First-principles data

tetragonal intermetallic BaMg6Sn2 (space group P4/mmm), neutral Ba monovacancy (VBa), 36-atom cell, from the pure elements; PET-OMAD-S (machine-learned potential); formation energy E_f: 3.01 eV
orthorhombic Ta2CN (space group Cmc2_1), neutral Ta monovacancy (VTa), 32-atom cell, from the pure elements; HSE06 (remark: doubtful: it includes the strain energy of another functional's geometry); formation energy E_f: 4.29 eV
Sr3Ga3Al2 (space group P21/m), neutral Sr vacancy (15-fold site), 32-atom cell, from the pure elements; LDA (remark: doubtful: it includes the strain energy of another functional's geometry); formation energy E_f: 2.66 eV
tetragonal ordered Sn0.125Ge0.25Si0.625 (space group P-42m), neutral Cu interstitial (Cu_{i}), 32-atom cell, from the pure elements; PBEsol; formation energy E_f: 1.30 eV
cubic intermetallic WGa4 (space group Im-3m), neutral Ga monovacancy (VGa), 40-atom cell, W-rich; r2SCAN+D3(BJ)-ATM; formation energy E_f: 3.71 eV
rhombohedral hafnium arsenide HfAs (space group R3m), neutral C interstitial (C_{i}), 28-atom cell, Hf-rich; PBEsol; formation energy E_f: 2.85 eV
orthorhombic niobium telluride Nb5Te (space group Cmmm), neutral Te monovacancy (VTe), 24-atom cell, Nb-rich; SCAN (remark: doubtful: it includes the strain energy of another functional's geometry); formation energy E_f: 2.83 eV
trigonal intermetallic Sc3HfAl8 (space group P3m1), neutral C interstitial (C_{i}), 36-atom cell, from the pure elements; optPBE-vdW (remark: doubtful: it includes the strain energy of another functional's geometry); formation energy E_f: 1.34 eV
Cu2Zn3 (space group Fdd2), neutral Zn vacancy (site 1 of 2), 30-atom cell, Zn-rich; LDA (remark: doubtful: it includes the strain energy of another functional's geometry); formation energy E_f: 0.89 eV
Nb5Ga2Sb (space group I4/mcm), neutral Nb interstitial, 32-atom cell, from the pure elements; HSE06 (remark: doubtful: it includes the strain energy of another functional's geometry); formation energy E_f: 5.00 eV
Cd5Zn2S6Se (space group R3m), neutral S vacancy (site 3 of 6), 42-atom cell, from the pure elements; PBEsol; formation energy E_f: 2.60 eV
MgLa2Ni3Sb4 (space group P-4m2), neutral Sb interstitial, 30-atom cell, from the pure elements; LDA (remark: doubtful: it includes the strain energy of another functional's geometry); formation energy E_f: 1.76 eV
tetragonal ordered InP0.25As0.5Sb0.25 (space group P-42m), neutral As-on-Sb antisite (AsSb), 32-atom cell, from the pure elements; r2SCAN+SOC (remark: doubtful: it includes the strain energy of another functional's geometry); formation energy E_f: -0.48 eV
Cu2Ni3Ge2 (space group R-3m), neutral Cu vacancy, 28-atom cell, from the pure elements; r2SCAN+rVV10; formation energy E_f: 0.82 eV
NaSrRhF6 (space group P312), neutral O interstitial, 27-atom cell, from the pure elements; HSE06; formation energy E_f: 2.22 eV
Tl2MnSiSe4 (space group I-42m), neutral Si vacancy, 32-atom cell, from the pure elements; PBEsol (remark: not the ground state); formation energy E_f: 2.81 eV
Al5As3Se3 (space group Pm), neutral H interstitial, 33-atom cell, from the pure elements; rVV10 (remark: doubtful: it includes the strain energy of another functional's geometry); formation energy E_f: 1.35 eV
Ga5N2As3 (space group C2), neutral Ga interstitial, 30-atom cell, from the pure elements; HSE06 (remark: doubtful: it includes the strain energy of another functional's geometry); formation energy E_f: 3.58 eV
MgSc2Pt2 (space group P4/mbm), neutral Pt interstitial, 30-atom cell, from the pure elements; SevenNet-l3i5 (machine-learned potential); formation energy E_f: -0.26 eV
triclinic ordered GaAs0.5Sb0.5 (space group P1), neutral Sb monovacancy (VSb) (site 4 of 4), 48-atom cell, from the pure elements; r2SCAN+D3(BJ) (remark: doubtful: it includes the strain energy of another functional's geometry); formation energy E_f: 2.88 eV
monoclinic In6NPAs4 (space group Pm), neutral Cu interstitial (Cu_{i}), 24-atom cell, from the pure elements; HSE06 (remark: doubtful: it includes the strain energy of another functional's geometry); formation energy E_f: 0.92 eV
Ga8Se3S5 (space group P1), neutral Ga vacancy (site 1 of 8), 32-atom cell, from the pure elements; PET-OMat-S+D3(BJ) (machine-learned potential); formation energy E_f: 3.09 eV
trigonal Ge2Si5C (space group P3m1), neutral Ge-on-Si antisite (GeSi) (site 2 of 5), 32-atom cell, from the pure elements; PBEsol; formation energy E_f: 0.08 eV
tetragonal lanthanum palladium indium germanide La2Pd4InGe3 (space group P-4m2), neutral Pd monovacancy (VPd) (site 2 of 3), 30-atom cell, from the pure elements; PBEsol; formation energy E_f: 1.81 eV
monoclinic potassium aluminum sulfide KAlS2 (space group C2), neutral K monovacancy (VK), 32-atom cell, from the pure elements; r2SCAN+rVV10; formation energy E_f: 4.22 eV
Hf3Zr3C4N2 (space group P-3m1), neutral C-on-N antisite, 36-atom cell, from the pure elements; PET-MAD-S 1.6 (machine-learned potential); formation energy E_f: 1.96 eV
trigonal HgZn2SSe2 (space group P3m1), neutral Hg-on-Zn antisite (HgZn) (next to 3 S and 1 Se), 24-atom cell, from the pure elements; PET-MAD-S 1.6 (machine-learned potential); formation energy E_f: 1.28 eV
rhombohedral intermetallic Mg4Pt2PdAg (space group R-3m), neutral Pd monovacancy (VPd), 32-atom cell, from the pure elements; r2SCAN+SOC (remark: doubtful: it includes the strain energy of another functional's geometry); formation energy E_f: 1.16 eV
Y2IrRh (space group P4/mmm), neutral Ir vacancy, 32-atom cell, from the pure elements; PBEsol; formation energy E_f: 1.23 eV
tetragonal yttrium palladium silicide Y2Pd5Si2 (space group P4/mmm), neutral Ar interstitial (Ar_{i}), 36-atom cell, from the pure elements; PBEsol; formation energy E_f: 7.70 eV
MgZnSn3O8 (space group Cm), neutral O vacancy (site 1 of 6), 26-atom cell, from the pure elements; r2SCAN; formation energy E_f: 4.33 eV
rhombohedral ordered Mg0.5Hg0.5S (space group R-3m), neutral interstitial S (S_{i}), 28-atom cell, from the pure elements; MS1 (remark: doubtful: it includes the strain energy of another functional's geometry); formation energy E_f: 1.47 eV